Computed values

surface reaction CHC* + O* ⟶ C2* + OH* on the Ir(111) slab | harmonic transition-state theory on r²SCAN+rVV10//rev-vdW-DF2 (remark: the same calculation in rev-vdW-DF2 missed its lab check on barriers) | base-10 logarithm of the per-site forward rate constant in s⁻¹ at 200 °C and unit coverages: -3.8 | base-10 logarithm of the per-site forward rate constant in s⁻¹ at 300 °C and unit coverages: -0.8 | base-10 logarithm of the per-site forward rate constant in s⁻¹ at 400 °C and unit coverages: 1.3 | log10 of the backward rate constant in site⁻¹ s⁻¹ at 300 °C and unit coverages: 7.2